Simulation summary

At the PBE level, Pb2CdF6 (P-3m1) shows a density of 7.12 g cm⁻³, a formation energy with respect to competing phases of 14 meV per atom and a cohesive energy per atom of 3.80 eV per atom.
At the r²SCAN level, AlCsS$_2$ (P$\bar{4}$3m) shows a density of 2.49 g cm⁻³, a formation energy with respect to competing phases of 165 meV per atom and a cohesive energy per atom of 3.94 eV per atom.
According to optB86b-vdW, Lu3YTeSe5 (P1) has a density of 6.75 g cm⁻³ and a formation energy with respect to competing phases of 7 meV per atom.
According to r²SCAN, Fe$_4$O$_7$SrTl (R3m) has a density of 5.43 g cm⁻³ and a cohesive energy per atom of 4.99 eV per atom.